According to rev-vdW-DF2, GeAsF5 (P1) has a mean atomic volume of 15.9 Å^3/atom.
At the PBEsol level, Sc₄Co₂Cu (#166) shows a mean atomic volume of 16.8 Å^3/atom.
According to PBEsol, Sc₅C (#12) has a mean atomic volume of 20.7 Å^3/atom.
According to SCAN+rVV10, ScPd₆PbGe (#174) has a mean atomic volume of 16.2 Å^3/atom.
According to rMS-RPBEl, TaRhCu2Ni2 (Imm2) has a mean atomic volume of 12.2 Å^3/atom.
According to HSE06, ordered BaScAuTe₂.₅Se₀.₅ (#6) has a mean atomic volume of 30.3 Å^3/atom.
According to PET-OMAD-S (machine-learned potential), SrPd₂Bi (#33) has a mean atomic volume of 23.0 Å^3/atom.
According to PBEsol, AgCu₃ (#123) has a mean atomic volume of 12.7 Å^3/atom.
According to PBEsol, Sc₄TiIn₅ (#123) has a mean atomic volume of 20.9 Å^3/atom.
At the r²SCAN level, Sc₂Zn₂Sn (#127) shows a mean atomic volume of 19.5 Å^3/atom.
At the PET-MAD-S 1.6 (machine-learned potential) level, HgGa2Po4 (I-42m) shows a mean atomic volume of 34.3 Å^3/atom.
According to PBEsol, KLiS (#194) has a mean atomic volume of 22.2 Å^3/atom.
At the r2SCAN+SOC level, La₃Pd (#63) shows a mean atomic volume of 31.5 Å^3/atom.
At the HSE06 level, Hf₂Zr₂Ir₂CoNi (#115) shows a mean atomic volume of 17.1 Å^3/atom.
At the PET-MAD-S 1.6 (machine-learned potential) level, ordered Mg₀.₂₅Cd₀.₂₅Hg₀.₅S (#115) shows a mean atomic volume of 25.1 Å^3/atom.
At the PBEsol level, Pd₄Cu₃Al₂ (#164) shows a mean atomic volume of 13.2 Å^3/atom.